First-principles data

With LAK on r2SCAN geometries, we obtain for an O atom (bonded to 3 In and 1 Ga; to 3 In without the defect; 3.04 Å from the defect) at an O vacancy holding one H (charge +1; as H on metal; the missing O was bonded to 3 Ga and 1 Zn; nearest metals Ga at 2.1 Å, Zn at 2.2 Å, Ga at 2.4 Å, Ga at 2.5 Å and Ga at 3.1 Å) in reduced-density amorphous InGaZnO$_4$ (ρ = 5.53 g cm⁻³) (remark: such values missed their lab check; a learned potential made the glass; the structure isn't a minimum in HSE06) a ¹⁷O NMR quadrupolar coupling parameter C_Q of 2.19 MHz.
Calculations on an O atom (bonded to 1 In and 3 Zn; 3.05 Å from the defect) at interstitial H (charge -1; as a hydroxyl; nearest metals Zn at 2.2 Å, In at 2.4 Å, In at 2.6 Å, In at 2.7 Å and Ga at 3.0 Å) in In-Ga-Zn oxide (amorphous, 3:1:2 metal atomic ratio) with r²SCAN (remark: such values missed their lab check; a learned potential made the glass; metals trap two of the electrons, and in HSE06 such forms are almost never as stable as charge +1) yield a ¹⁷O NMR quadrupolar coupling parameter C_Q of -1.65 MHz and an EFG asymmetry parameter η of 0.48.
Calculations on an O atom (neighbours Ga at 1.94 Å (which has 6 O), Ga at 1.97 Å (5 O), In at 2.06 Å (5 O); 2.81 Å from the defect) at an O vacancy (charge 0; the missing O was bonded to 2 In and 1 Ga; nearest metals In at 2.2 Å, In at 2.3 Å, Ga at 2.9 Å, In at 3.0 Å and Zn at 3.4 Å) in In-Ga-Zn oxide (amorphous, 2:3:1 metal atomic ratio) with HSE06 on r2SCAN geometries (remark: such values missed their lab check; a learned potential made the glass; it may ionize in a larger cell) yield a ¹⁷O NMR quadrupolar coupling parameter C_Q of 4.49 MHz and an EFG asymmetry parameter η of 0.31.
With LAK on r2SCAN geometries, we obtain for an O atom (bonded to 3 In; to 4 In without the defect; 2.91 Å from the defect) at an O vacancy holding one H (charge +1; as H on metal; the missing O was bonded to 4 In; nearest metals In at 2.2 Å, In at 2.2 Å, In at 2.4 Å, In at 2.6 Å and In at 3.6 Å) in amorphous In$_2$O$_3$ (remark: such values missed their lab check; a learned potential made the glass; includes a lasting rearrangement of the glass) a ¹⁷O NMR quadrupolar coupling parameter C_Q of 4.08 MHz.